Calculated properties

At the DFT (LDA) level, the L12 MnNi3 (1 1 1) surface (Pm-3m, #221) (t_film = 4.0 Å) shows an E_vac − EF of 4.85 eV.